Simulation summary

half-Heusler TaIrGe was studied in r²SCAN, where its formation energy per atom equals -0.71 eV atom⁻¹. Within r2SCAN+rVV10, SrAu2 (P6/mmm) is found to have a formation energy per atom of -0.74 eV atom⁻¹. Cu$_2$BeSiTe$_4$ (I$\bar{4}$) was studied in r2SCAN+rVV10, where its formation energy per atom equals -0.19 eV atom⁻¹. Within r²SCAN, Cu$_5$SeS$_2$ (Cmc2$_1$) is found to have a formation energy per atom of -0.21 eV atom⁻¹. Cs$_2$CaCdCl$_6$ (Fm$\bar{3}$m) was studied in r2SCAN+rVV10, where its formation energy per atom equals -2.28 eV atom⁻¹. Within r²SCAN, CaRh$_3$Be$_2$ (P6/mmm) is found to have a formation energy per atom of -0.51 eV atom⁻¹. Lu$_7$Pt$_{16}$Cu$_8$Be (I4/mmm) was studied in r²SCAN, where its formation energy per atom equals -0.86 eV atom⁻¹. Ba$_4$Ti$_3$O$_{10}$ (Cmce) was studied in HSE06, where its formation energy per atom equals -3.17 eV atom⁻¹.